MnPd3Ni12 (space group P4/mmm) by r2SCAN -> net spin moment 0.9 μB/atom
La2FeScSe6 (space group Fm-3m), at 1 GPa by LDA -> net spin moment 0.1 μB/atom
super-tetragonal bismuth ferrite, +3% [100] uniaxial strain by DSH -> net spin moment 0.0 μB/atom; vs observed: BiFeO3 (perovskite): saturation moment per atom 0.01 μB (in a saturating field, 5 K, weak ferromagnetism of canted antiferromagnet, epitaxial film, SQUID magnetometry)
SSe3TaV (space group No. 156) by rev-vdW-DF2 -> net spin moment 0.1 μB/atom
As2CrSe6 (space group No. 146), +2.4% equibiaxial strain in (0001) by HSE06 -> net spin moment 0.2 μB/atom
plutonium trifluoride (PuF3) (space group No. 176) by PBEsol -> net spin moment 1.2 μB/atom
Hf3Mn4Ta (space group No. 123) by AM05 (remark: doubtful: the run may have ended in a false, metastable or unconverged electronic or spin state) -> net spin moment 0.0 μB/atom
AlLa3MnS7 (space group No. 173), FM by LDA+U -> net spin moment 0.4 μB/atom
PuRh2Si2 (space group No. 139), +1% equibiaxial strain in (100) by PBEsol+SOC (remark: not the ground state) -> net spin moment 1.0 μB/atom
AuFePd4 (space group No. 47), up-up-down-down spin configuration by WC -> net spin moment 0.0 μB/atom
NpOs2Si2 (space group No. 139) by WC -> net spin moment 0.7 μB/atom
LaCoAs (space group I41md), on the lattice of LaPtAs by HSE06 -> net spin moment 0.3 μB/atom